DFT results

orthorhombic PdNiAuIn (space group Pmmm, #47), -1% isotropic strain within the (001) plane
functional: r2SCAN meta-GGA
density of states within about 0.2 eV of the Fermi level: 0.265 states/eV per atom
energy relative to the unstrained cell: 2.177 meV/atom
mean in-plane stress, positive in tension: -2.245 GPa

cubic TaCu2In (space group Fm-3m, #225), same cell size and shape as TaOs2In
functional: r2SCAN meta-GGA
density of states within about 0.2 eV of the Fermi level: 0.462 states/eV per atom
mean Fermi velocity: 3.888 10⁵ m/s

monoclinic Co2Fe3 (space group C2/m, #12), -1.2% isotropic strain within the (001) plane
functional: DFT-LDA
density of states within about 0.2 eV of the Fermi level: 0.753 states/eV per atom
spin polarisation near the Fermi level: -59.85 %
largest spin moment on one atom: 2.664 μB

trigonal MgYAu2Hg2 (space group P-3m1, #164), same cell size and shape as MgYAu2Zn2
functional: WC
density of states within about 0.2 eV of the Fermi level: 0.416 states/eV per atom

tetragonal Hf3RuIn2 (space group P4/mmm, #123)
functional: DFT (PBEsol)
density of states within about 0.2 eV of the Fermi level: 0.690 states/eV per atom
shear modulus (Hill average): 48.62 GPa
Young's modulus (Hill average): 129.0 GPa
elastic constant C11: 233.3 GPa
elastic constant C12: 73.80 GPa
elastic constant C13: 85.32 GPa

TaNbWMo (space group I4/mmm), -1% biaxial strain in the (001) plane
functional: optPBE-vdW
density of states within about 0.2 eV of the Fermi level: 0.630 states/eV per atom
energy relative to the unstrained cell: 4.580 meV/atom
mean in-plane stress, positive in tension: -4.062 GPa

InGa3Sb3As (space group P3m1)
functional: DFT (PBEsol)
density of states within about 0.2 eV of the Fermi level: 0.066 states/eV per atom

tetragonal ordered Ba0.5Sr0.5TaO3 (space group P4/mmm, #123), +3.6% shear deformation between [001] and [110]
functional: DFT-LDA
density of states within about 0.2 eV of the Fermi level: 0.230 states/eV per atom
energy relative to the unstrained cell: 3.072 meV/atom
shear stress: 2.169 GPa